an unsupported (-111) nanosheet comprising 5 cationic layers of m-HfO2 (P21/c) (after adsorption of 6 H2O per 44 Å² on each of the two surfaces) was studied in LDA on r2SCAN+rVV10 geometries (remark: not checked against measurements), where its E_form from bulk monoclinic P21/c and free molecular H2O at 0 K equals -450.5 meV per cation.